Sr3MgFe2O9 (P-3m1), -1.5% biaxial strain in the (0001) plane
functional: PBEsol+U
maximum spin magnetic moment on a single atom: 3.044 Bohr magnetons